Within GGA-PBEsol, ordered Cd$_{0.75}$Hg$_{0.25}$Se$_{0.75}$S$_{0.25}$ (space group Amm2, #38) is found to have a K$_0$ of 54 GPa.

Pd on the vanadium site (7-fold site) in V$_5$S$_4$ (space group I4/m, #87) (1 out of 15) was studied in PET-MAD-S 1.6 (machine-learned potential), where its energy of substitution equals 1.7 eV.

Cd on the In site (next to 4 Ag and 8 Ti) in Ti$_4$AgIn$_3$ (space group Fmmm, #69) (1 out of 12) was studied in GGA-PBEsol, where its DOS within ~0.4 eV of E$_F$ equals 1.030 states/eV per atom.

A neutral Ba-site vacancy in barium cuprate (space group P3$_1$21, #152) (36-site supercell, all Δμ = 0 relative to the elemental phases) was studied in HSE06 hybrid DFT (remark: doubtful: it includes the strain energy of another functional's geometry), where its defect formation enthalpy ΔH$_f$ equals 6.0 eV.